Calculated properties

| formula | symmetry | case | functional | remark | result |
|---|---|---|---|---|---|
| Au₁₅AgIn₄ | P4/mmm | - | DFT (r2SCAN) | - | density of states within about 0.4 eV of the Fermi level 0.313 states/eV per atom |
| Ag₄Zn₅ | I4/mmm | substitutional Au impurity at the Zn site (next to 4 Ag and 8 Zn), 1 in 15 | v2-sregTM | doubtful | density of states within about 0.4 eV of the Fermi level 0.260 states/eV per atom |
| TiZrSeTe₃ | P1 | - | optPBE-vdW | - | density of states within about 0.4 eV of the Fermi level 0.407 states/eV per atom |
| Cr₂FePt₉ | P4/mmm | - | mBEEF | - | density of states within about 0.4 eV of the Fermi level 0.923 states/eV per atom; spin polarisation near the Fermi level 35.94 %; largest spin moment on one atom 3.591 μB |